Calculations on monoclinic ordered PbS0.5Te0.5 (C2/m) with HSE06 yield a volume of 30 Å³/atom.

Calculations on orthorhombic Zn3CdSSe2Te (Ima2) with Stillinger-Weber (force field) yield a volume of 25 Å³/atom.

With r2SCAN+rVV10, we obtain for monoclinic Mg2MnCl6 (C2/m) a volume of 22 Å³/atom.

Calculations on ZrMoO4 (I41/amd) with MACE-MPA-0 (machine-learned potential) yield a volume of 11 Å³/atom.